First-principles data

- Nb3 Ta8 (#12): r²SCAN atomic volume 18.0 Å³ per atom
- Br6 K2 U1 (#225): MS-PBEl largest atomic spin magnetic moment 2.057 μB
- Au2 Mo1 Ni1 (#99), neutral antisite Ni on the Au sublattice (NiAu) (next to 8 Au and 4 Ni), 32-atom host supercell, chemical potentials taken from the elemental phases: GGA-PBEsol defect formation energy 0.24 eV
- Bi1 Ga4 S8 Sb3 (#166): PET-OMat-S (machine-learned potential) elastic tensor component C44 30.59 GPa, ω_max(Γ) of the simulation cell 233.9 cm⁻¹, formation energy referenced to the R-3m phases of GaBiS2 and GaSbS2 1.630 meV/atom, Poisson's ratio (Voigt–Reuss–Hill average) 0.326, polycrystalline longitudinal elastic wave velocity vl 4.033 km/s, polycrystalline shear wave velocity 2.051 km/s
- As3 Au5 Ba2 (#21), Pb incorporated on the Au sublattice (PbAu) (site 4 of 4), 1 out of 15: HSE (remark: doubtful: it includes the strain energy of another functional's geometry) substitution energy E_sub 0.43 eV
- Ag2ClF2 (Fddd): GGA-PBEsol E_f -0.82 eV/atom
- Hf5 In1 (#189): r²SCAN computed energy band gap 0.00 eV
- HfTi2Sb, (001) film, about 8 Å thick (on the ordered crystal's own axes), with Zr for the outermost Ti: GGA-PBEsol average nearest-neighbor distance 2.851 Å, vertical distance between the top and bottom atoms 6.450 Å, shortest interatomic distance between a substituted site and the remainder of the film 2.810 Å
- Cu1 Ge1 Sr1(110) slab (#109), thickness t = 12.1 Å: HSE computed energy band gap 0.00 eV
- Ga1 Mn1 Pd2 (#139): r²SCAN a 4.032 Å, c-axis lattice parameter 7.155 Å
- Sr2TiPbO6 (P21/c), neutral O vacancy (site 1 of 3), 40-atom cell, from the pure elements: BEEF-vdW (remark: doubtful: it includes the strain energy of another functional's geometry) defect formation energy 2.13 eV
- Cu7 Zn2 (#189): HSE electronic density of states near the Fermi level (within about 0.4 eV) 0.218 states/eV per atom